Computed values

## Nb<sub>3</sub>Mn<sub>5</sub>Co<sub>3</sub>Zn (P3m1)
HSE06 hybrid DFT results
density of states within about 0.4 eV of the Fermi level: 0.478 states/eV per atom
spin polarisation near the Fermi level: -11.38 %
largest spin moment on one atom: 3.151 μB

## MgTaPtAu (P4mm)
DFT (PBEsol) results
density of states within about 0.4 eV of the Fermi level: 0.565 states/eV per atom

## Ta<sub>5</sub>WRu<sub>6</sub> (Immm)
r²SCAN+rVV10 results
density of states within about 0.4 eV of the Fermi level: 0.502 states/eV per atom

## TaRh (Pmma)
HSEsol+SOC results
density of states within about 0.4 eV of the Fermi level: 0.659 states/eV per atom

## Ti<sub>2</sub>V<sub>6</sub>C<sub>4</sub>AsP<sub>3</sub> (Cm)
DFT (PBEsol) results
density of states within about 0.4 eV of the Fermi level: 0.404 states/eV per atom

## Co<sub>6</sub>PdPt<sub>3</sub>Ni<sub>4</sub> (P1)
HSE06 hybrid DFT results
density of states within about 0.4 eV of the Fermi level: 0.287 states/eV per atom
spin polarisation near the Fermi level: -26.85 %
largest spin moment on one atom: 2.281 μB

## Cr<sub>3</sub>Se<sub>4</sub> (R-3)
DFT (PBEsol) results
density of states within about 0.4 eV of the Fermi level: 0.777 states/eV per atom

## La<sub>3</sub>Ni<sub>2</sub>Sn<sub>7</sub> (Cmmm), -1.6% uniaxial strain along [010]
optPBE-vdW results
density of states within about 0.4 eV of the Fermi level: 0.454 states/eV per atom

## Ba<sub>2</sub>SrFe<sub>3</sub>O<sub>9</sub> (P-3m1)
TM results
density of states within about 0.4 eV of the Fermi level: 0.247 states/eV per atom
spin polarisation near the Fermi level: -24.43 %
largest spin moment on one atom: 3.003 μB

## Hf<sub>2</sub>ZrScNb<sub>4</sub> (Cmm2), Cmm2 order with 67% unlike pairs
HSE06 hybrid DFT results
density of states within about 0.4 eV of the Fermi level: 1.069 states/eV per atom

## Nb<sub>7</sub>Ir (R-3m)
WC results
density of states within about 0.4 eV of the Fermi level: 0.846 states/eV per atom

## TiAu<sub>4</sub> (Pnma), +1.5% biaxial strain in the (001) plane
DFT (PBEsol) results
density of states within about 0.4 eV of the Fermi level: 0.444 states/eV per atom
mean in-plane stress, positive in tension: 4.018 GPa

## LaCoGe (P4/nmm), no spin
OFR2 results
density of states within about 0.4 eV of the Fermi level: 0.904 states/eV per atom

## C<sub>18</sub>H<sub>12</sub>CuS<sub>12</sub> (P-1), +0.75% biaxial strain in the (010) plane
rVV10 results
density of states within about 0.4 eV of the Fermi level: 0.141 states/eV per atom
energy relative to the unstrained cell: 0.141 meV/atom
mean in-plane stress, positive in tension: 0.248 GPa

## Ni<sub>8</sub>Zr<sub>5</sub>Ti<sub>3</sub> (I4/mmm), +2.25% shear strain between [100] and [001]
r2SCAN meta-GGA results
density of states within about 0.4 eV of the Fermi level: 1.061 states/eV per atom
energy relative to the unstrained cell: 0.666 meV/atom
shear stress: 0.627 GPa

## AuSnSb (P4/nmm)
r2SCAN meta-GGA results
remark: doubtful
density of states within about 0.4 eV of the Fermi level: 0.323 states/eV per atom
energy relative to the F-43m order: 11.04 meV/atom

## molybdenum monoarsenide (MoAs) (Cmcm)
AM05 results
density of states within about 0.4 eV of the Fermi level: 0.690 states/eV per atom

## uranium dodecaboride (UB<sub>12</sub>) (Fm-3m)
PBEsol+SOC results
density of states within about 0.4 eV of the Fermi level: 0.332 states/eV per atom

## NbWRu2Ni4Si10 (C2), at 1.5 gigapascals
r2SCAN meta-GGA results
density of states within about 0.4 eV of the Fermi level: 0.245 states/eV per atom

## Zr<sub>3</sub>As<sub>4</sub> (I-43d), -2.4% uniaxial strain along [001], other dimensions held
r2SCAN meta-GGA results
density of states within about 0.4 eV of the Fermi level: 0.211 states/eV per atom
energy relative to the unstrained cell: 8.115 meV/atom
uniaxial stress, positive in tension: -5.674 GPa

## NbSn<sub>3</sub>S<sub>5</sub>Se<sub>3</sub> (Cm), at 1 GPa
MS1 results
density of states within about 0.4 eV of the Fermi level: 0.300 states/eV per atom

## NbMoCo<sub>10</sub> (R-3)
r²SCAN-L results
density of states within about 0.4 eV of the Fermi level: 1.106 states/eV per atom
spin polarisation near the Fermi level: -40.77 %
largest spin moment on one atom: 1.298 μB

## FePtCu (Imm2), spins parallel
WC results
density of states within about 0.4 eV of the Fermi level: 0.597 states/eV per atom
spin polarisation near the Fermi level: -46.55 %
largest spin moment on one atom: 2.915 μB

## ZrNbSn<sub>2</sub>Se<sub>8</sub> (Pm), on the lattice of ZrNbSn2S8
r²SCAN+D3(BJ) results
density of states within about 0.4 eV of the Fermi level: 0.249 states/eV per atom